First-principles data

crystal; case; functional; remark; result
α-quartz silicon dioxide; point defect Zn(Si), total spin moment of 1 μB in the -1 charge state and 0 μB in the -2 charge state; DFT-r2SCAN; "from an extrapolated curve; such barriers missed their lab check, and real ones can be far lower"; classical barrier to hole trapping by the defect in charge state -2, from configuration-coordinate curves 1.46 eV
L12 LuGa₃; -; r2SCAN with spin–orbit coupling; not checked against measurements; "total Fermi surface area, summed over both spins 33.4 Å⁻²; average Fermi velocity 10.3 ×10⁵ m/s; g(EF), electronic density of states per atom at the Fermi level 0.421 states/(eV atom)"